{"formula": "single V atom adsorbed on Cu(111)", "xc": "transition-state theory on PBEsol with r2SCAN+rVV10's prefactor", "remark": "the same calculation in r2SCAN+rVV10 missed its lab check on barriers; only a scale, as the barrier is under 3 kT", "hopping rate per path in the easiest direction at 25 °C [s⁻¹]": 8.2e+11, "hopping rate per path in the easiest direction at 100 °C [s⁻¹]": 9.6e+11, "hopping rate per path in the easiest direction at 250 °C [s⁻¹]": 1.1e+12, "hopping rate per path in the easiest direction at 400 °C [s⁻¹]": 1.3e+12}
{"formula": "a single Si adatom on Ru(10-10)", "xc": "transition-state theory on r2SCAN+rVV10 with PBEsol's prefactor", "remark": "this method missed its lab check on barriers; the slab's magnetism may be an artefact", "hopping rate per path in the easiest direction at 25 °C [s⁻¹]": 240, "hopping rate per path in the easiest direction at 100 °C [s⁻¹]": 30000, "hopping rate per path in the easiest direction at 250 °C [s⁻¹]": 7.7e+06, "hopping rate per path in the easiest direction at 400 °C [s⁻¹]": 1.7e+08}
{"formula": "a single Ge adatom on Rh(111)", "xc": "transition-state theory on RPBE with PBEsol's prefactor", "remark": "the same calculation in r2SCAN+rVV10 missed its lab check on barriers", "hopping rate per path in the easiest direction at 25 °C [s⁻¹]": 1.5e+09, "hopping rate per path in the easiest direction at 100 °C [s⁻¹]": 6.9e+09, "hopping rate per path in the easiest direction at 250 °C [s⁻¹]": 3.8e+10, "hopping rate per path in the easiest direction at 400 °C [s⁻¹]": 9.7e+10}
{"formula": "a single Cu adatom on monolayer h-BN under 1.5% of biaxial tension", "xc": "transition-state theory on PBEsol with r2SCAN+rVV10's prefactor", "remark": "the same calculation in r2SCAN+rVV10 missed its lab check on barriers", "hopping rate per path in the easiest direction at 25 °C [s⁻¹]": 1.3e+10, "hopping rate per path in the easiest direction at 100 °C [s⁻¹]": 3.4e+10}